Computed values

compound & symmetry & measured & method & result \\
\hline
stannite-type Cu$_2$CdSiTe$_4$ & - & - & r²SCAN+rVV10 & calculated lowest direct bandgap 0.76 eV \\
orthorhombic Mg$_2$CdO$_3$ & Immm, orthorhombic & - & HSE06 & calculated lowest direct bandgap 4.20 eV; calculated E$_{gap}$ with SO coupling 3.29 eV; density ρ 5.42 g cm⁻³; decomposition energy (negative if stable) 81 meV per atom \\
orthorhombic Sb$_3$AsS$_6$ & Pmc2$_1$, orthorhombic & - & HSE06 & calculated lowest direct bandgap 1.47 eV; calculated E$_{gap}$ with SO coupling 1.43 eV \\
rhombohedral CdGaAsS & R3m, rhombohedral & - & HSE06+D3 & calculated lowest direct bandgap 1.60 eV; calculated E$_{gap}$ with SO coupling 1.49 eV; density ρ 5.19 g cm⁻³; decomposition energy (negative if stable) 12 meV per atom \\
orthorhombic Ag$_2$SiSe$_2$S & Cmc2$_1$, orthorhombic & - & HSE06+D3 & calculated lowest direct bandgap 2.43 eV; calculated E$_{gap}$ with SO coupling 1.83 eV; density ρ 5.38 g cm⁻³; decomposition energy (negative if stable) 52 meV per atom \\
Al2SbP & I-42d & - & HSE06 & calculated lowest direct bandgap 1.80 eV; calculated E$_{gap}$ with SO coupling 1.71 eV; density ρ 3.50 g cm⁻³; decomposition energy (negative if stable) 39 meV per atom \\
orthorhombic Ba$_3$InAs$_3$ & Pnma, orthorhombic & - & HSE06 & calculated lowest direct bandgap 1.05 eV; calculated E$_{gap}$ with SO coupling 0.96 eV \\
orthorhombic Bi$_2$MoO$_6$ & Cmce, orthorhombic & - & HSE06 & calculated lowest direct bandgap 1.19 eV \\
rhombohedral AuScS$_2$ & R-3m, rhombohedral & - & HSE06 & calculated lowest direct bandgap 3.10 eV; calculated E$_{gap}$ with SO coupling 2.01 eV \\
tetradymite-type Bi$_2$Te$_2$Se & R-3m, rhombohedral & band gap 0.3 eV (n-type) & HSE06 & calculated lowest direct bandgap 0.50 eV \\
LiCuIn2Te4 & I-4 & - & HSE06 & calculated lowest direct bandgap 1.52 eV; calculated E$_{gap}$ with SO coupling 1.26 eV \\
orthorhombic CsCu$_2$VSe$_4$ & Ama2, orthorhombic & - & HSE06 & calculated lowest direct bandgap 1.97 eV \\
Ca3ZrO5 & I4/mcm & - & HSE06 & calculated lowest direct bandgap 4.26 eV \\
CdZn4Te4S & Imm2 & - & HSE06 & calculated lowest direct bandgap 1.95 eV; calculated E$_{gap}$ with SO coupling 1.73 eV \\
rhombohedral CdAlAsTe & R3m, rhombohedral & - & HSE06 & calculated lowest direct bandgap 1.13 eV \\
orthorhombic TlCuZrTe$_3$ & Cmcm, orthorhombic & - & HSE06 & calculated lowest direct bandgap 0.39 eV; calculated E$_{gap}$ with SO coupling 0.08 eV \\